Relaxed structures from a DFT study of O on P's site at the In core of the 30° Shockley partial in InP (F-43m)

They can include metastable forms and reference structures, such as a clean host or a free molecule. Learned potentials proposed many of the starting structures, and made any amorphous part.

The defect in the dipole's cell (In288OP287, net moment 1 μB), relaxed in r2SCAN:
576
Lattice="22.3452 -20.4671 0.9988 21.172 20.4671 -0.9253 0 0 16.707" pbc="T T T"
P 13.006 9.794 -0.407
P 27.517 9.771 -0.252
In 15.434 10.638 -0.275
In 29.913 10.634 -0.338
P 15.465 13.2 -0.251
P 17.896 6.39 -0.227
P 25.147 6.371 -0.191
In 20.317 7.227 -0.19
In 27.554 7.215 -0.247
P 20.286 9.783 -0.206
In 22.7 10.627 -0.2
P 22.7 13.184 -0.161
In 17.891 14.046 -0.173
In 25.106 14.033 -0.196
In 25.23 3.816 -0.131
P 17.961 16.605 -0.08
P 25.13 16.589 -0.112
In 20.385 17.47 -0.056
In 15.86 0.443 0.034
In 22.943 0.414 0.023
P 13.523 -0.481 0.14
In 28.002 -2.978 0.234
In 13.55 -3.037 0.294
P 32.967 -3.733 0.358
In 11.178 -6.571 0.486
In 32.948 -6.314 0.481
P 11.228 -4.055 0.496
P 8.74 -7.29 0.623
In 6.346 -3.009 0.741
In 35.382 -2.867 0.839
P 6.391 -0.444 0.875
In 4.057 0.468 0.995
P 42.954 -0.438 1.101
In 40.559 0.427 1.165
P 4.402 3.004 1.247
P 35.547 -0.305 1.254
In 6.856 3.834 1.307
P 6.92 6.391 1.421
In 35.69 3.823 1.506
P 9.976 -0.639 1.634
P 35.923 6.384 1.558
In 9.359 7.209 1.616
P 11.893 2.922 1.718
O 33.531 3.204 1.718
In 31.154 7.285 1.706
P 31.134 9.828 1.736
In 11.796 10.679 1.662
In 14.304 3.828 1.844
P 14.245 6.385 1.763
P 28.77 6.382 1.833
P 16.654 9.791 1.823
In 26.315 10.623 1.843
In 28.834 3.82 1.898
P 21.528 6.377 1.906
In 16.671 7.232 1.852
In 23.94 7.221 1.897
P 23.906 9.778 1.886
In 19.076 10.634 1.881
P 19.092 13.193 1.918
P 26.307 13.18 1.878
In 21.507 14.045 1.937
P 31.35 -0.383 1.972
P 19.189 2.977 1.955
P 26.437 2.968 1.963
In 21.604 3.822 1.971
P 21.564 16.603 2.029
In 23.976 17.467 2.002
P 24.177 -0.443 2.109
In 12.245 0.41 2.143
In 19.35 0.427 2.134
In 26.577 0.413 2.071
P 16.948 -0.427 2.185
P 19.51 -17.482 2.301
In 21.921 -16.618 2.252
P 22 -14.061 2.335
In 24.417 -13.209 2.341
In 21.991 -6.397 2.339
P 21.929 -3.84 2.262
In 17.104 -2.981 2.299
In 24.344 -2.994 2.269
In 33.519 0.951 2.338
In 17.164 -13.23 2.396
P 17.186 -10.666 2.426
P 24.446 -10.648 2.371
In 19.595 -9.808 2.376
In 26.868 -9.799 2.416
P 19.579 -7.248 2.358
P 26.866 -7.237 2.383
In 14.753 -6.406 2.449
P 14.71 -3.849 2.409
P 29.257 -3.809 2.353
In 31.68 -2.899 2.384
In 29.289 -6.373 2.456
In 9.963 -3.105 2.479
P 31.728 -10.681 2.56
In 12.376 -9.821 2.569
P 12.358 -7.271 2.611
P 34.163 -7.212 2.595
In 7.536 -6.442 2.72
In 36.592 -6.373 2.815
P 7.561 -3.889 2.779
In 7.823 0.429 2.805
P 36.643 -3.806 2.898
In 39.096 -2.999 3.011
P 2.969 -0.439 3.103
P 39.343 -0.448 3.229
In 0.579 0.436 3.161
In 36.95 0.385 3.321
P 8.134 2.93 3.378
P 36.998 2.97 3.531
In 10.592 3.727 3.746
In 32.474 3.891 3.656
P 10.585 6.312 3.727
In 34.772 7.267 3.66
P 32.37 6.438 3.756
In 13.002 7.217 3.833
P 13.006 9.791 3.77
In 29.93 10.649 3.838
P 30.086 2.963 3.942
In 27.562 7.232 3.92
P 27.528 9.788 3.922
In 15.43 10.649 3.898
P 15.45 13.215 3.918
P 15.529 2.972 3.971
In 17.958 3.819 4.028
In 25.229 3.821 4.045
P 17.89 6.377 3.952
P 25.157 6.377 3.983
In 20.311 7.223 3.989
P 20.288 9.781 3.971
In 22.704 10.631 3.978
P 22.716 13.192 4.014
In 17.879 14.047 4.007
In 25.127 14.048 3.982
In 30.124 0.39 4.075
P 22.824 2.971 4.067
P 17.938 16.605 4.105
P 25.191 16.611 4.062
In 20.36 17.467 4.124
P 27.739 -0.452 4.193
P 20.585 -0.437 4.208
In 15.662 0.426 4.236
In 22.98 0.419 4.19
P 23.12 -17.473 4.335
In 25.542 -16.612 4.341
In 20.722 -2.989 4.345
In 18.246 -16.63 4.369
P 25.625 -14.055 4.434
In 20.783 -13.214 4.426
P 23.209 -7.244 4.434
In 18.378 -6.396 4.448
P 18.32 -3.841 4.38
P 25.57 -3.845 4.376
In 27.99 -2.993 4.415
P 13.222 -0.436 4.369
P 18.371 -14.07 4.471
In 28.05 -13.208 4.5
P 20.807 -10.653 4.461
P 28.09 -10.645 4.515
In 16.001 -9.804 4.524
In 23.223 -9.802 4.455
P 15.976 -7.251 4.519
In 25.629 -6.401 4.46
P 32.989 -3.726 4.533
In 13.476 -2.988 4.476
P 13.601 -10.66 4.623
In 30.517 -9.792 4.627
P 30.533 -7.218 4.564
In 11.116 -6.363 4.674
In 32.951 -6.31 4.653
P 11.059 -3.77 4.69
P 8.736 -7.264 4.8
In 6.435 -3.003 4.91
In 35.447 -2.969 5.014
P 6.736 -0.442 4.999
In 4.29 0.426 5.137
In 33.592 0.729 5.165
P 42.866 -0.439 5.288
In 40.473 0.433 5.363
P 4.44 2.982 5.411
P 35.807 -0.462 5.453
In 6.879 3.817 5.463
P 6.931 6.38 5.583
In 35.956 3.91 5.689
P 35.978 6.456 5.742
In 9.363 7.208 5.784
In 11.794 10.678 5.837
P 11.842 2.888 5.926
P 33.558 3.17 5.856
P 14.231 6.362 5.945
In 31.164 7.246 5.874
P 31.14 9.801 5.902
In 14.276 3.797 6.034
In 28.855 3.826 6.021
P 28.769 6.382 5.997
In 16.659 7.221 6.026
P 16.648 9.783 5.993
In 26.315 10.615 6.021
P 19.196 2.977 6.129
P 26.447 2.971 6.128
In 21.61 3.821 6.148
P 21.532 6.376 6.082
In 23.945 7.218 6.072
P 23.906 9.774 6.063
In 19.072 10.628 6.056
P 19.093 13.187 6.088
P 26.301 13.171 6.062
In 21.509 14.044 6.107
P 31.475 -0.371 6.154
P 21.571 16.603 6.191
In 23.982 17.476 6.159
P 16.97 -0.436 6.282
P 24.158 -0.443 6.301
In 19.365 0.426 6.269
In 26.55 0.418 6.27
P 19.469 -17.474 6.45
In 21.891 -16.618 6.419
P 21.929 -3.837 6.448
In 24.343 -2.993 6.45
P 21.99 -14.059 6.509
In 24.407 -13.201 6.518
P 24.444 -10.642 6.546
P 19.584 -7.235 6.542
In 21.996 -6.392 6.52
P 14.71 -3.859 6.535
P 29.267 -3.808 6.527
In 17.102 -2.989 6.455
In 17.206 -13.183 6.576
P 17.204 -10.63 6.612
In 19.613 -9.79 6.556
In 26.867 -9.796 6.595
P 26.869 -7.234 6.56
In 14.758 -6.415 6.605
In 29.293 -6.373 6.634
In 31.691 -2.899 6.561
In 12.103 0.403 6.565
P 31.728 -10.683 6.733
In 12.375 -9.831 6.704
P 12.36 -7.282 6.7
P 34.16 -7.215 6.771
In 7.531 -6.458 6.911
In 9.927 -3.104 6.919
In 36.593 -6.395 7.012
P 7.529 -3.91 7.001
P 36.643 -3.836 7.12
In 39.083 -2.993 7.203
P 2.998 -0.427 7.189
In 7.68 0.445 7.232
In 0.6 0.437 7.274
P 39.291 -0.439 7.452
In 36.897 0.454 7.587
P 8.087 2.965 7.581
P 9.932 -0.63 7.743
P 37.094 3.007 7.764
In 34.766 7.286 7.846
In 10.559 3.746 7.942
P 10.574 6.325 7.906
P 13.005 9.792 7.945
In 32.368 3.924 7.979
P 32.357 6.47 7.972
In 12.996 7.219 8.01
In 29.923 10.617 8.007
P 15.56 2.977 8.144
P 30.011 3.002 8.138
P 17.897 6.391 8.127
In 27.563 7.209 8.101
P 20.286 9.783 8.148
P 27.522 9.765 8.099
In 15.434 10.634 8.076
P 15.465 13.196 8.099
In 30.192 0.455 8.202
P 22.827 2.968 8.246
In 17.975 3.838 8.201
In 25.239 3.814 8.219
P 25.154 6.369 8.161
In 20.319 7.227 8.165
In 22.702 10.626 8.155
P 22.7 13.183 8.193
In 17.89 14.043 8.179
In 25.107 14.031 8.159
P 25.129 16.588 8.241
P 27.797 -0.433 8.341
P 17.963 16.601 8.272
In 20.387 17.469 8.297
P 20.54 -0.431 8.393
In 15.86 0.443 8.388
In 22.946 0.414 8.376
P 23.12 -17.473 8.491
In 25.547 -16.616 8.495
In 20.705 -2.983 8.522
P 13.522 -0.48 8.494
In 18.324 -16.618 8.58
P 25.626 -14.058 8.597
In 20.797 -13.205 8.609
P 20.818 -10.646 8.64
In 23.232 -9.797 8.635
P 23.217 -7.239 8.611
In 18.365 -6.388 8.628
In 25.636 -6.393 8.636
P 18.297 -3.831 8.559
P 25.581 -3.836 8.551
In 13.549 -3.037 8.648
In 28.001 -2.978 8.586
P 18.39 -14.058 8.653
In 28.056 -13.223 8.666
P 28.09 -10.657 8.689
In 15.987 -9.792 8.706
P 15.957 -7.235 8.701
P 30.529 -7.227 8.742
P 32.975 -3.739 8.716
P 13.577 -10.625 8.803
In 30.516 -9.801 8.802
In 11.178 -6.573 8.84
In 32.948 -6.319 8.832
P 11.227 -4.055 8.85
P 8.743 -7.303 8.974
In 6.347 -3.012 9.096
In 35.413 -2.923 9.199
P 6.391 -0.446 9.229
In 4.056 0.467 9.348
P 42.953 -0.439 9.45
In 40.557 0.425 9.512
P 35.609 -0.389 9.626
P 4.398 3.003 9.597
In 6.852 3.833 9.659
P 6.918 6.39 9.774
In 35.923 3.888 9.877
P 35.971 6.439 9.915
P 9.974 -0.64 9.987
In 9.357 7.207 9.97
In 11.793 10.675 10.015
P 11.892 2.922 10.072
P 33.518 3.14 10.077
P 14.245 6.385 10.117
In 31.153 7.28 10.076
P 31.136 9.825 10.095
In 14.304 3.827 10.198
P 28.77 6.379 10.19
In 16.67 7.232 10.206
P 16.652 9.791 10.177
P 23.911 9.774 10.24
In 19.075 10.634 10.235
In 26.321 10.617 10.197
P 26.31 13.174 10.232
P 31.27 -0.452 10.33
P 19.197 2.979 10.31
P 26.44 2.967 10.319
In 21.616 3.821 10.329
In 28.84 3.82 10.258
P 21.533 6.376 10.26
In 23.948 7.217 10.252
P 19.091 13.192 10.272
In 21.506 14.044 10.29
In 26.583 0.413 10.422
P 21.564 16.603 10.383
In 23.975 17.467 10.356
P 16.95 -0.425 10.538
P 24.181 -0.441 10.462
In 12.243 0.41 10.498
In 19.352 0.429 10.487
P 19.524 -17.483 10.649
In 21.931 -16.62 10.602
P 21.93 -3.836 10.615
In 24.344 -2.992 10.621
P 22.002 -14.062 10.688
In 24.418 -13.211 10.694
P 24.444 -10.652 10.725
In 19.61 -9.793 10.729
P 19.585 -7.237 10.711
P 26.856 -7.248 10.737
In 21.996 -6.392 10.692
P 29.234 -3.838 10.707
In 17.104 -2.979 10.653
In 31.654 -2.951 10.742
In 33.507 0.67 10.699
In 17.201 -13.192 10.752
P 17.203 -10.638 10.781
In 26.865 -9.807 10.769
In 14.753 -6.404 10.803
In 29.278 -6.395 10.811
P 14.71 -3.847 10.763
In 9.962 -3.106 10.832
P 31.726 -10.685 10.913
In 12.378 -9.822 10.925
P 34.162 -7.217 10.949
P 12.359 -7.271 10.966
In 7.541 -6.452 11.073
P 7.562 -3.897 11.132
In 36.597 -6.398 11.177
In 7.823 0.429 11.159
P 36.657 -3.839 11.266
In 39.104 -3.008 11.367
P 2.968 -0.439 11.455
In 0.578 0.436 11.512
P 39.368 -0.46 11.585
In 36.978 0.374 11.693
P 8.131 2.93 11.731
P 37.096 2.957 11.926
In 34.778 7.264 12.025
In 10.591 3.727 12.098
P 10.583 6.311 12.081
P 13.005 9.79 12.125
In 32.393 3.968 12.233
P 32.354 6.497 12.17
In 13 7.216 12.187
In 29.936 10.639 12.203
P 15.53 2.972 12.324
P 30.048 2.958 12.338
P 17.89 6.377 12.305
P 25.163 6.374 12.341
In 20.312 7.222 12.341
In 27.57 7.225 12.285
P 20.288 9.781 12.324
P 27.532 9.782 12.28
In 15.43 10.644 12.256
In 22.704 10.631 12.329
P 15.451 13.208 12.284
In 25.127 14.047 12.333
P 22.84 2.973 12.427
In 17.959 3.819 12.381
In 25.251 3.817 12.414
P 22.716 13.191 12.367
In 17.879 14.044 12.363
P 25.191 16.611 12.415
P 27.733 -0.455 12.55
In 22.984 0.42 12.543
In 30.124 0.38 12.46
P 17.939 16.601 12.465
In 20.36 17.465 12.48
P 20.588 -0.435 12.561
In 15.662 0.426 12.59
P 23.119 -17.474 12.693
In 25.542 -16.614 12.696
P 18.321 -3.839 12.734
P 25.563 -3.848 12.73
In 20.723 -2.988 12.699
P 13.222 -0.436 12.723
In 18.314 -16.629 12.75
P 18.387 -14.066 12.827
P 25.624 -14.056 12.788
In 20.794 -13.21 12.783
P 20.812 -10.65 12.816
In 23.226 -9.801 12.81
P 23.207 -7.244 12.788
In 18.38 -6.394 12.803
In 25.627 -6.403 12.814
In 13.476 -2.987 12.83
In 27.982 -2.997 12.769
In 28.049 -13.21 12.855
P 28.089 -10.647 12.87
In 16.003 -9.8 12.881
P 15.977 -7.248 12.873
P 30.532 -7.223 12.919
P 32.99 -3.73 12.889
P 13.604 -10.659 12.979
In 30.517 -9.796 12.982
In 11.115 -6.363 13.028
In 32.951 -6.313 13.008
P 11.058 -3.77 13.044
P 8.738 -7.271 13.158
In 6.435 -3.004 13.261
In 35.457 -2.974 13.368
P 6.735 -0.442 13.352
In 4.289 0.427 13.49
In 33.599 0.653 13.502
P 42.876 -0.441 13.644
In 40.486 0.431 13.72
P 35.845 -0.478 13.826
P 4.44 2.982 13.767
In 6.879 3.817 13.818
P 6.931 6.38 13.938
In 35.951 3.883 14.033
P 35.975 6.435 14.1
In 9.363 7.209 14.139
In 11.794 10.679 14.192
P 11.841 2.888 14.279
P 33.577 3.079 14.317
P 14.231 6.362 14.298
In 31.164 7.251 14.293
P 31.14 9.805 14.284
In 14.275 3.797 14.386
In 28.889 3.822 14.439
P 21.531 6.375 14.434
P 28.772 6.378 14.372
In 16.659 7.22 14.38
In 23.944 7.219 14.424
P 16.649 9.782 14.35
P 23.905 9.775 14.415
In 19.072 10.628 14.409
In 26.314 10.616 14.373
P 19.094 13.187 14.444
P 26.3 13.171 14.414
P 31.468 -0.387 14.534
P 19.197 2.976 14.482
P 26.471 2.974 14.51
In 21.611 3.82 14.5
In 21.509 14.044 14.46
P 21.572 16.603 14.546
In 23.982 17.476 14.512
P 16.97 -0.437 14.635
In 19.366 0.426 14.622
In 26.55 0.418 14.628
P 24.158 -0.442 14.657
P 19.488 -17.479 14.842
In 21.903 -16.618 14.788
P 21.928 -3.837 14.802
In 17.103 -2.989 14.809
In 24.342 -2.993 14.805
P 21.993 -14.06 14.868
In 17.201 -13.193 14.928
In 24.408 -13.202 14.874
P 24.443 -10.644 14.902
In 19.61 -9.794 14.91
In 26.866 -9.798 14.95
P 19.582 -7.237 14.897
P 26.864 -7.238 14.914
In 21.994 -6.393 14.874
P 14.71 -3.859 14.889
P 29.256 -3.818 14.879
In 31.676 -2.909 14.913
In 12.103 0.403 14.919
P 17.203 -10.638 14.966
In 14.759 -6.415 14.96
In 29.288 -6.379 14.986
P 31.728 -10.683 15.088
In 12.375 -9.83 15.058
P 12.36 -7.281 15.054
P 34.16 -7.213 15.128
In 7.529 -6.455 15.262
In 9.927 -3.104 15.273
In 36.591 -6.388 15.373
P 7.528 -3.908 15.353
P 36.634 -3.827 15.489
P 3 -0.427 15.544
In 39.077 -2.991 15.558
In 0.603 0.437 15.631
In 7.679 0.446 15.585
P 39.306 -0.439 15.811
In 36.919 0.46 15.944
P 8.088 2.966 15.934
P 9.931 -0.629 16.097
P 37.043 3.009 16.147
In 34.76 7.286 16.198
In 10.56 3.746 16.296
P 10.575 6.325 16.26
P 32.383 6.394 16.362
In 12.997 7.22 16.364
P 15.558 2.977 16.496
P 30.103 2.996 16.55
In 32.524 3.825 16.542
In 30.187 0.442 16.575
P 22.821 2.967 16.6
In 17.973 3.838 16.552
P 20.538 -0.432 16.747
P 27.794 -0.433 16.701
P 23.128 -17.474 16.857
In 25.552 -16.615 16.854
P 18.296 -3.834 16.913
P 25.581 -3.836 16.905
In 20.704 -2.985 16.877
In 18.287 -16.622 16.953
P 18.38 -14.064 17.008
P 25.628 -14.057 16.953
In 20.789 -13.209 16.965
In 28.057 -13.221 17.021
P 20.814 -10.65 16.994
P 28.091 -10.655 17.044
In 23.228 -9.799 16.99
P 23.216 -7.241 16.966
In 18.364 -6.391 16.983
In 25.635 -6.393 16.991
In 15.986 -9.798 17.06
P 15.956 -7.241 17.055
P 30.529 -7.223 17.096
P 13.576 -10.629 17.156
In 30.517 -9.798 17.157
